First-principles data

[LDA] cubic ZrNbAl4 [F-43m], (001)-plane biaxial strain: -0.5%: density of electronic states g(E) within roughly 0.2 eV on either side of the Fermi level = 0.383 states/eV per atom
[WC] BaLaPd2P2 [P-3m1]: density of electronic states g(E) within roughly 0.2 eV on either side of the Fermi level = 0.264 states/eV per atom
[r2SCAN+SOC] Sc4Au3 [R-3m]: density of electronic states g(E) within roughly 0.2 eV on either side of the Fermi level = 0.928 states/eV per atom
[HSE06] triclinic InAl [P-1], at the lattice parameters of InSn: density of electronic states g(E) within roughly 0.2 eV on either side of the Fermi level = 0.452 states/eV per atom, mean Fermi velocity ⟨vF⟩ = 13.40 10⁵ m/s
[optB88-vdW] NbAuAl2 [P4/mmm]: density of electronic states g(E) within roughly 0.2 eV on either side of the Fermi level = 0.338 states/eV per atom, mean Fermi velocity ⟨vF⟩ = 4.849 10⁵ m/s, Hill-averaged shear modulus GH = 61.47 GPa, modulus of elasticity (Hill average) = 161.1 GPa, stiffness matrix element C11 = 208.5 GPa, stiffness matrix element C12 = 125.9 GPa
[AM05] hexagonal Zr4GaZnC2 [P-6m2]: density of electronic states g(E) within roughly 0.2 eV on either side of the Fermi level = 0.626 states/eV per atom
[HSE06] tetragonal Ni2PdSi2 [P4/mbm]: density of electronic states g(E) within roughly 0.2 eV on either side of the Fermi level = 0.106 states/eV per atom
[HSE06] rhombohedral HfZrAsP [R3m]: density of electronic states g(E) within roughly 0.2 eV on either side of the Fermi level = 0.087 states/eV per atom
[r²SCAN] tetragonal Co3Cu [I4/mmm]: density of electronic states g(E) within roughly 0.2 eV on either side of the Fermi level = 0.858 states/eV per atom, mean Fermi velocity ⟨vF⟩ = 3.104 10⁵ m/s, spin polarization P close to the Fermi level = -71.39 %, largest on-site spin moment = 2.002 Bohr magnetons
[HSE12s+SOC] hexagonal MgAl2B6 [P6/mmm]: density of electronic states g(E) within roughly 0.2 eV on either side of the Fermi level = 0.077 states/eV per atom
[r2SCAN+rVV10] CaZn [Pm-3m]: density of electronic states g(E) within roughly 0.2 eV on either side of the Fermi level = 0.613 states/eV per atom, mean Fermi velocity ⟨vF⟩ = 7.018 10⁵ m/s, Drude ħω_p (rms average over x, y and z) = 6.352 eV, orientationally averaged ρλ figure of merit = 10.06 10⁻¹⁶ Ω m²
[TPSS] BaCuAs2 [Cmcm], -1.5% biaxial strain in the (001) plane: density of electronic states g(E) within roughly 0.2 eV on either side of the Fermi level = 0.340 states/eV per atom